DFT results

NaAlSnTe2Se2 (space group C2) by AM05 -> excess enthalpy over a mechanical mixture of I-4 NaAlSnSe4 and I-4 NaAlSnTe4 -0.754 meV per atom